When cubic ordered Ga0.75Al0.25 (Pm-3m) is calculated with PBEsol, the mean atomic volume is 17 Å³/atom.
When cubic ScNiZnSn (F-43m) is calculated with PBEsol, the bulk modulus B is 111 GPa.
We ran HSE06 on Ga2GeO5 (P-1) and found that its computed band-gap energy is 4.6 eV.
When triclinic AlSiS3 (P-1) is calculated with r2SCAN with the gap of HSE06, with independent particles, the highest principal refractive index n_max (λ → ∞) is 2.36 and the single-oscillator energy E0 is 6.9 eV.
When trigonal Ti3Mo4C7 (P3m1) (spin-orbit: if heavy) is calculated with r²SCAN, the minimum over directions of the phonon-limited resistivity ρ at 300 K (r2SCAN, with SOC correction if any) is 20.05 μΩ cm, the ρ_max/ρ_min over directions (r2SCAN, SOC-corrected where applicable) is 6.23, the electrical resistivity due to phonon scattering at 77 K in the Ziman approximation, using r2SCAN with any correction for spin-orbit interaction is 1.34 μΩ cm, the temperature coefficient of resistivity (TCR) due to electron-phonon scattering at 300 K is 0.520 % per K, the Drude relaxation time at 300 K (r2SCAN, with any spin-orbit correction) is 25.9 fs and the Drude plasma energy at the r2SCAN level, with any correction for the spin-orbit interaction is 2.60 eV.
When orthorhombic MnSiN2 (Pca2_1) is calculated with r²SCAN, the magnetic moment per atom is 0.0 μB per atom.
When trigonal BaBiAu2Te2 (P-3m1) is calculated with optB86b-vdW, the mean atomic volume is 31 Å³/atom.
We ran r²SCAN on cubic ordered Na0.5Li0.5Au2 (F-43m) and found that its plasma frequency anisotropy ωp,mid/ωp,max along the principal axes is 1, its flat-surface absorptance averaged over the solar spectrum is 31 %, its visible light transmittance of a film 10 nm thick is 46 %, its negative of the ratio of the real to the imaginary part of the permittivity at 633 nm is 1.74, its 633 nm reflectivity is 76 % and its reflectance difference between polarizations at 633 nm is 0 points.
When AlSiCN (R3m) (temperature: 300) is calculated with r²SCAN, the lattice contribution to the c-axis thermal conductivity at 300 K from Boltzmann transport theory at the r2SCAN level is 219.62 W/m·K.
When KZnGa3P4 (R3m) is calculated with G0W0 with spin-orbit coupling, the computed band-gap energy is 1.3 eV.
We ran r²SCAN on trigonal NiRh2Be6 (P-3m1) and found that its volumetric mass density is 6.24 g/cc, its ΔE vs. competing phases is 79 meV per atom, its cohesive energy is 4.70 eV per atom and its density of states at the Fermi level is 0.33 per eV per atom.
When TiNiSb (P63mc) is calculated with r2SCAN+rVV10, the degree of current spin polarization (negative when minority-spin dominated) is 0.00 %, the root mean square Fermi velocity is 1.44 10⁵ m/s, the ωp,min over all directions is 0.64 eV, the ρλ is 57.0 10⁻¹⁶ Ω m², the resistivity times electron mean free path along the axis where the product is smallest is 42.6 10⁻¹⁶ Ω m² and the resistivity scaling figure of merit ρ0 × λ (worst axis) is 176.7 10⁻¹⁶ Ω m².
When monoclinic CsCuHfTe3 (P2_1/m) is calculated with HSE06, the computed minimum direct energy gap is 0.63 eV.
We ran r²SCAN on tetragonal Nb3P (I-4) and found that its magnetic moment per atom is 0.0 μB per atom.
We ran r²SCAN on monoclinic NaCuAl2Te4 (C2/m) and found that its heat of formation is -0.6 eV per atom.
When orthorhombic Rh2B (Pnnm) is calculated with r²SCAN, the computed band-gap energy is 0.0 eV.